{"compound": "WN", "space_group": "Pm-3m", "system": "interstitial O, O takes a site of N and pushes that atom out, under 1 bar each of H2O and H2, if no compound forms", "method": "r2SCAN+rVV10 on rescaled r2SCAN geometries", "remark": "not checked against measurements; the lowest interstitial has a host atom off its site, which may take a high barrier to reach; in the undisturbed crystal it would dissolve less, bind to vacancies much more strongly and perhaps move faster; beyond the dilute limit, so only a formal value", "log10 of the oxygen solubility (atoms per host atom) at 800 °C": -1.8}
{"compound": "molybdenum hemicarbide", "space_group": "#60", "system": "Oᵢ defect, under 1 bar each of H2O and H2, if no compound forms", "method": "r2SCAN+rVV10 on rescaled r2SCAN geometries", "remark": "not checked against measurements; the lowest interstitial has a host atom off its site, which may take a high barrier to reach; in the undisturbed crystal it would dissolve less, bind to vacancies more strongly and perhaps move faster", "log10 of the oxygen solubility (atoms per host atom) at 100 °C": -26.4, "log10 of the oxygen solubility (atoms per host atom) at 400 °C": -15.7, "log10 of the oxygen solubility (atoms per host atom) at 800 °C": -10.5}
{"compound": "VSi2", "space_group": "P6222", "system": "interstitial O, under 1 bar each of H2O and H2, if no compound forms", "method": "r2SCAN+rVV10 on rescaled r2SCAN geometries", "remark": "not checked against measurements", "log10 of the oxygen solubility (atoms per host atom) at 100 °C": -34.7, "log10 of the oxygen solubility (atoms per host atom) at 400 °C": -20.1, "log10 of the oxygen solubility (atoms per host atom) at 800 °C": -13.2}